At the mBEEF level, Ga3AgPt2Pd2La2 (#24) shows a density of states within about 0.4 eV of the Fermi level of 0.542 states/eV per atom. According to PBEsol, Sc6RuSe2 (scandium ruthenium selenide) (#189) has a density of states within about 0.4 eV of the Fermi level of 0.967 states/eV per atom. According to LAK, neutral interstitial carbon in HfZr3Al2C2 (hafnium zirconium aluminum carbide) (#156) (periodic cell with 32 atoms) has a density of states within about 0.4 eV of the Fermi level of 0.379 states/eV per atom. At the PBEsol level, aluminum at the nickel position in NiB (nickel monoboride) (#63) (1 out of 12) shows a density of states within about 0.4 eV of the Fermi level of 0.386 states/eV per atom. At the HSE06 level, calcium at the magnesium position in Mg2In3MnS8 (magnesium indium manganese sulfide) (#166) (1 out of 4) shows a density of states within about 0.4 eV of the Fermi level of 0.029 states/eV per atom, a spin polarisation near the Fermi level of 99.32 %, a net spin moment of the cell of 8 μB and a largest spin moment on one atom of 4.584 μB. At the HSEsol level, Cd substituting for Zn (next to 2 Pt and 1 Zn) in Y2PtZn3 (Pmm2) (1 in 24) shows a density of states within about 0.4 eV of the Fermi level of 0.517 states/eV per atom. According to r²SCAN, a neutral niobium-on-chromium antisite defect in Nb-Cr compound Nb3Cr (#225) (periodic cell with 32 atoms) has a density of states within about 0.4 eV of the Fermi level of 1.210 states/eV per atom. At the r²SCAN level, the neutral tungsten vacancy in Be-W compound Be12W (#139) (periodic cell with 52 atoms) shows a density of states within about 0.4 eV of the Fermi level of 0.156 states/eV per atom. At the r²SCAN level, magnesium at the indium position in Ag-Zn-In compound Ag5ZnIn (#123) (1 out of 4) shows a density of states within about 0.4 eV of the Fermi level of 0.305 states/eV per atom. According to PBEsol, Cd substituting for Ag in Sr5PtAg2 (C2/c) (12.5% Cd) has a density of states within about 0.4 eV of the Fermi level of 0.603 states/eV per atom. According to vdW-DF2, germanium at the carbon position in P-AlTi3C (1 out of 8) has a density of states within about 0.4 eV of the Fermi level of 0.888 states/eV per atom. At the WC level, Ti4CO5 (P-1) shows a density of states within about 0.4 eV of the Fermi level of 0.392 states/eV per atom.